Computed values

When SrZrO2Se (P4/mmm) is calculated with HSE06, the calculated band gap is 3.25 eV. When C (Fd-3m) is measured, the band gap is 5.5 eV (diamond, bulk). We ran LDA on cubic diamond (carbon) and found that its calculated band gap is 4.18 eV. When InGa5Al2S8 (P3m1) is calculated with PBE0@PBE, the calculated band gap is 2.60 eV. When Fe4PtNi2 (R-3m) is calculated with WC, the calculated band gap is 0.00 eV. We ran PBE on Sn2SSe3 (P-3m1) (-2% uniaxial strain along [1-100]) and found that its calculated band gap is 0.40 eV. We ran LDA (VWN) on SrCd3F8 (Pm-3m) (under an applied pressure of 2 GPa) and found that its calculated band gap is 3.34 eV. We ran rSCAN on TaNb4C5 (Amm2) (on the lattice of TaNb4N5) and found that its calculated band gap is 0.00 eV. In experiments on MgSe (zinc blende, F-43m), the band gap is 4.05 eV (300 K). We ran HSE06@PBE on rock salt magnesium selenide (Fm-3m) and found that its calculated band gap is 2.71 eV. We ran r2SCAN on ScAlO3 (scandium aluminate) (R3c) and found that its calculated band gap is 5.23 eV. In the lab, SiO2 (amorphous, fused silica) shows a band gap of 8.9 eV. We ran SCAN on orthorhombic tridymite (SiO2) (C2221) and found that its calculated band gap is 6.13 eV. When Sn2GeSi (Pm) (+1.2% shear strain between [010] and [100]) is calculated with PBE+D3, the calculated band gap is 0.00 eV. We ran RPBE+D3 on InSbCl3I3 (P3) and found that its calculated band gap is 2.07 eV. We ran PBEsol on K4PbI6 (Pbam) and found that its calculated band gap is 3.04 eV. We ran PBEsol on LuYAl2O6 (P4/mmm) (under an applied pressure of 3 GPa) and found that its calculated band gap is 2.91 eV. When Sc3AlN4 (Pm) is calculated with HSE03, the calculated band gap is 1.89 eV. We ran PBEsol on PtNi3Si8 (R-3m) and found that its calculated band gap is 0.00 eV. We ran HSE06@PBE on HfZrO4 (HZO) (P-4m2) ((001)-plane biaxial strain: -1%) and found that its calculated band gap is 6.35 eV. When Zn2SnSiO6 (R3) ([0001], [1-100] shear strain component = +3.38%) is calculated with PBE0@PBE, the calculated band gap is 4.35 eV. We ran SCAN on ZrSi2O6 (C222) ((010)-plane biaxial strain: +4.5%) and found that its calculated band gap is 5.08 eV. When KTaS3 (R3m) (under an applied pressure of 2 GPa) is calculated with PBE0, the calculated band gap is 1.69 eV. We ran HSE06 on LiInW2O8 (lithium indium tungstate) (P2) and found that its calculated band gap is 4.54 eV. We ran HSE03 on a 2D sheet of LaScGeI2 and found that its calculated band gap is 0.48 eV. When Ta2Mo4CN5 (P3m1) ((0001)-plane biaxial strain: -1%) is calculated with LDA, the calculated band gap is 0.00 eV. We ran r²SCAN+rVV10 on PtPdSe3S (P2_1) (+3% strain along the [010] axis, no transverse cell relaxation) and found that its calculated band gap is 0.41 eV. We ran PBEsol on Co3NiSi4 (R3) ((11-20)-plane biaxial strain: +1%) and found that its calculated band gap is 0.00 eV. We ran rev-vdW-DF2 on WMo3Se8 (Pmm2) and found that its calculated band gap is 0.83 eV. We ran HSE06@PBE on a sheet of Pt4Tl2Bi3Br3 and found that its calculated band gap is 1.93 eV. We ran r²SCAN+rVV10 on Zr5S2Se8 (P-3m1) and found that its calculated band gap is 0.39 eV. Experiment gives InGaO3 (β-Ga2O3 type, C2/m) a band gap of 3.3 eV (approximate). When InGaO3 (R-3) is calculated with HSE06@PBE, the calculated band gap is 3.28 eV. When GeSiN2O (Cm) ((001)-plane biaxial strain: -0.5%) is calculated with HSE03, the calculated band gap is 4.92 eV. In experiments on unstrained Si3N4 (amorphous), the band gap is 5.0 eV (approximate value). When beta-silicon nitride (P6_3/m) (+1.5% equibiaxial strain in (0001), other strain components zero) is calculated with HSE06@PBE, the calculated band gap is 5.77 eV. When GeHfO4 (Cmmm) is calculated with PBEsol, the calculated band gap is 1.58 eV.